Computed values

1. MoN (space group P6₃/mmc), ε_[0001] = +1%, uniaxial: DFT (PBEsol) (remark: without LO-TO splitting) ω_max(Γ) 601 cm-1